Calculated properties

Compound  Space group  System  Functional  Result
CuCo2BiO4  P-1  Mn substituting for Cu, 1 in 4  PBEsol  N(E) within ~0.4 eV of E$_F$ 0.349 states/eV per atom; spin polarization near the Fermi level 0.41 %; total spin magnetic moment of the cell 3.373 Bohr magnetons; largest on-site spin moment 2.963 Bohr magnetons
monoclinic SnCu$_2$Ag  P2$_1$/m, no. 11  -  PBE  N(E) within ~0.4 eV of E$_F$ 0.240 states/eV per atom
monoclinic Nb$_3$Ta$_3$Hf$_2$C$_8$  Cm, no. 8  -  rev-vdW-DF2  N(E) within ~0.4 eV of E$_F$ 0.315 states/eV per atom
Si5C3  P3m1  -  WC  N(E) within ~0.4 eV of E$_F$ 0.179 states/eV per atom
trigonal ordered Si$_{0.5}$Ge$_{0.375}$Sn$_{0.125}$  P3m1, no. 156  neutral Si vacancy (next to 1 Ge and 3 Si), 32-atom simulation cell  PBEsol  N(E) within ~0.4 eV of E$_F$ 0.192 states/eV per atom
rhombohedral CoNiSi$_4$  R$\bar{3}$m, no. 166  substitutional Au on the Ni site, 1 of 4 replaced  LDA  N(E) within ~0.4 eV of E$_F$ 0.209 states/eV per atom
rhombohedral TaZrC$_2$  R$\bar{3}$m, no. 166  substitutional W on the Ta site, W doping level: 12.5%  r2SCAN  N(E) within ~0.4 eV of E$_F$ 0.273 states/eV per atom
hexagonal SnAuLa  P6$_3$mc, no. 186  (0001) biaxial strain, ε$_∥$ = +1.2%  PBEsol  N(E) within ~0.4 eV of E$_F$ 0.213 states/eV per atom